Simulation summary

PBE run on SnSi2 (P-3m1), (11-20) slab, hydrogen-terminated film, 4.1 Å thick finished: electron affinity (EA) = 3.11 eV